Computed values

When ZnN6 (P21/c) (-1% biaxial strain in the (001) plane) is calculated with rVV10 (remark: without LO-TO splitting), the highest zone-center phonon is 2185 cm⁻¹.